At the DFT (r2SCAN) level, PdAsSe [P213] shows a ρ$_{calc}$ of 7.46 g/cm^3, a formation energy ΔE$_{cp}$ relative to the most competing phases of -48 meV/atom, a cohesive energy E$_{c}$ of 3.55 eV atom⁻¹ and an electronic DOS g(E$_{F}$) of 0.52 per eV per atom. In the lab, PdAsSe (kalungaite, Pa-3) shows a density of 7.59 g/cm³ (calculated from X-ray cell, natural mineral).
According to DFT (r2SCAN), AuRhSn$_{2}$(11$\bar{2}$0) surface [P$\bar{3}$m1] has a work function Φ of 4.52 eV.
At the r²SCAN+rVV10 level, Br$_{2}$Cs$_{4}$Se [I4$_{1}$/amd] shows an E$_{form}$ of -1.68 eV atom⁻¹.
According to RPBE, FeMn(100) surface [Pmma] (slab: large) (remark: relaxed again to a b axis 7% shorter than its try's) has an energy of nitrogen adsorption with the revised Perdew–Burke–Ernzerhof (RPBE) functional of -1.00 eV, an energy of oxygen adsorption with the revised Perdew–Burke–Ernzerhof (RPBE) functional of -1.05 eV and a ΔE_N* − ΔE_O* (RPBE) of 0.051 eV.
According to BEEF-vdW, on RPBE's structures, As$_{2}$MgNi$_{5}$(110) surface [Immm] has a BEEF-vdW hydrogen adsorption energy E$_{ads}$ of -0.55 eV, a BEEF-vdW sulfur adsorption energy E$_{ads}$ of -1.74 eV and a hydrogen adsorption energy minus sulfur adsorption energy with the BEEF-vdW functional of 1.19 eV.
At the DFT (r2SCAN) level, Co$_{12}$Nb$_{2}$P$_{7}$ [P$\bar{6}$] shows a ρ$_{calc}$ of 7.86 g/cm^3, a formation energy ΔE$_{cp}$ relative to the most competing phases of -18 meV/atom, a cohesive energy E$_{c}$ of 5.02 eV atom⁻¹ and an electronic DOS g(E$_{F}$) of 0.37 per eV per atom.
At the HSE06+D3 level, In$_{4}$P$_{4}$SZn [R3m] shows a theoretical minimum direct band gap of 1.49 eV, a theoretical electronic band gap E$_{g}$ with SOC included of 1.44 eV, a ρ$_{calc}$ of 4.75 g/cm^3 and a formation energy ΔE$_{cp}$ relative to the most competing phases of 39 meV/atom.
According to r²SCAN+rVV10, Ag8Cd4CoSn3Se12S4 [Cm] has a ρ$_{calc}$ of 5.62 g/cm^3, a formation energy ΔE$_{cp}$ relative to the most competing phases of 63 meV/atom, a cohesive energy E$_{c}$ of 3.18 eV atom⁻¹ and an electronic DOS g(E$_{F}$) of 0.21 per eV per atom.
According to DFT (r2SCAN), In$_{9}$La$_{11}$Ni$_{4}$ [Cmmm] has a mean energy for a set of vacant lattice sites of 1.09 eV.
At the DFT (r2SCAN) level, In$_{3}$Rh$_{2}$ [P$\bar{3}$m1] shows a net spin moment of 0.00 μB per atom.
According to r²SCAN+U, Al$_{7}$Cu$_{4}$O$_{16}$Tm [P2/m] has a ρ$_{calc}$ of 5.23 g/cm^3 and a formation energy ΔE$_{cp}$ relative to the most competing phases of 112 meV/atom.
At the DFT (r2SCAN) level, Heusler AlPd$_{2}$Sc [Fm$\bar{3}$m] shows a ρ$_{calc}$ of 7.41 g/cm^3, a formation energy ΔE$_{cp}$ relative to the most competing phases of -34 meV/atom, a cohesive energy E$_{c}$ of 4.92 eV atom⁻¹ and an electronic DOS g(E$_{F}$) of 0.46 per eV per atom.
At the DFT (r2SCAN) level, VMnB3 [Cmcm] shows a net spin moment of 0.00 μB per atom.
At the r²SCAN+rVV10 level, LiAlTe2 [I-42d] shows an E$_{form}$ of -0.83 eV atom⁻¹.
According to r²SCAN+rVV10, AgO$_{3}$Se(001) surface [C2/m] has an ionisation energy of 5.87 eV.
According to G0W0 from r²SCAN, B$_{2}$BeC$_{2}$ [Pmmn] (start: r²SCAN) has a smallest direct energy gap from single-shot GW with r²SCAN orbitals and eigenvalues of 1.78 eV and an energy of the minimum direct gap above E$_{g}$ in r²SCAN-based G₀W₀ of 0.44 eV.
At the DFT (r2SCAN) level, C$_{3}$NTi$_{4}$ [R$\bar{3}$m] shows a compression modulus of 271 GPa.
At the DFT (r2SCAN) level, NbO$_{8}$Pr$_{2}$Sb [I$\bar{4}$m2] shows a volume per atom of 16.2 Å^3/atom.
According to DFT (r2SCAN), AsNiZr(013) surface [Pnma] (non-spin-polarized) has a work function Φ of 3.81 eV.
At the r²SCAN+rVV10 level, CsDyHgTe$_{3}$(100) surface [Cmcm] (atoms: as cut, against: water) (remark: a learned potential puts a cut that couldn't be used 0.06 J/m² lower; 4f levels left out) shows an E$_{vac}$ − E$_{VBM}$ (semilocal DFT) of 4.31 eV, a semilocal electron affinity χ = E$_{vac}$ − E$_{C}$ of 3.03 eV, a height of the semi-local DFT conduction band edge above the water reduction level at pH 7 of 1.00 eV, an E(O₂/H₂O) − E$_{VBM}$ (semilocal DFT, pH 7) of -0.94 eV and a semilocal min(HER margin, OER margin) at pH = 7 of -0.94 eV.
At the DFT (r2SCAN) level, Al2BiP [I-42d] shows an electronic dielectric permittivity ε$_{el}$ (r2SCAN meta-GGA) of 10.62.
According to DFT (r2SCAN), Ga$_{23}$N$_{24}$O$_{24}$SbZn$_{24}$ [Cm] has a volume per atom of 11.8 Å^3/atom.
According to DFT (r2SCAN), AlNOZn(010) surface [Pmc2$_{1}$] has a specific surface energy of 1.75 J/m2.
At the r²SCAN+rVV10 level, C$_{6}$F$_{12}$Te$_{2}$(001) surface [P2$_{1}$/c] shows a specific surface energy of 0.11 J/m2.